formula & case & functional & remark & Zn 2p BE shift vs. mean Zn BE of the defect-free film [eV] \\
\hline
reduced-density amorphous InGaZnO$_{4}$ (ρ = 5.24 g cm⁻³) & Zn atom (neighbours O at 1.92, 1.92, 1.97 and 2.07 Å; nearest metal Zn at 2.92 Å), melt-quench model no. 5, without defects & r2SCAN ΔSCF & not checked against measurements; a learned potential made the glass & -0.26 \\